DFT results

r²SCAN predicts that VMoCoAgZnSi [Pm] (remark: the magnetic order is undecided) has a magnetic moment per atom of 0.16 μB per atom.
r²SCAN predicts that Cs2SiAs2 [Ibam] has a calculated energy band gap of 1.44 eV.
r²SCAN+rVV10 gives NbY2S5 [P1] an E_f of -1.93 eV per atom.
r²SCAN+rVV10 gives Sc2CF2 [P-3m1] a density ρ of 3.83 g/cm^3, a ΔE vs. competing phases of -69 meV per atom and a cohesive energy of 6.30 eV per atom.